Formula & Method & Result \\
\hline
film of hexagonal gallium nitride (11-20) on Ca3Ti2O7(100) & r²SCAN+rVV10 & work of separation 2.39 J/m²; shortest distance across 2.00 Å; interface dipole 3.47 eV \\
interface between TaIr3 and 6H-SiC(000-1) & r²SCAN & interface energy 1.57 J/m² \\